When tetragonal HfO2:Ga,V (P42/nmc, 9.38% Ga and 9.38% V relative to all cations) (cell and ions relaxed to zero stress, single Hf26Ga3V3O64 SQS cell) is calculated with r2SCAN+rVV10 (remark: the tetragonal cell is distorted, and is tetragonal only on average), the crystallographic density is 9.461 g/cm^3 and the effective polar phonon wavenumber is 265 cm-1.
We ran DFT-PBEsol on randomly placed F atoms on Si sites in TiSi2 [Fddd] (11.9 per 100 lattice sites, or 18% of the Si sites) (remark: the lattice partly rebuilt itself on relaxing) and found that its volumetric mass density is 4.00 g/cm^3 and its relative volume difference from the pristine crystal with the same number of sites (uncertain by 0.5 percentage points or more) is 1.3 %.